[r2SCAN+rVV10] KBeAlAs2 in I-4m2: net spin moment = 0.00 μ_B/atom
[r2SCAN+D4] Bi4As4O11S in P-1, #2: net spin moment = 0.00 μ_B/atom